r²SCAN gives a neutral Zn monovacancy (site 2 of 3) in intermetallic ScAu4Zn3 in P4/mmm (32-atom host supercell, chemical potentials taken from the elemental phases) an energy of formation of 0.8 eV.
r2SCAN+SOC predicts that a neutral Ta antisite on the Nb site (site 3 of 3) in hafnium tantalum niobium nitride (Hf4TaNb3N8) in Pm (32-atom host supercell, chemical potentials taken from the elemental phases) (remark: doubtful: it includes the strain energy of another functional's geometry) has an energy of formation of 0.2 eV.
r²SCAN gives a neutral Nb antisite on the Co site in intermetallic NbCoAl5 in P4/mmm (28-atom host supercell, chemical potentials taken from the elemental phases) an energy of formation of 3.5 eV.
PBEsol predicts that a neutral Zr-on-Co antisite in MgZrCo4 in F-43m (24-atom cell, from the pure elements) has an energy of formation of 1.3 eV.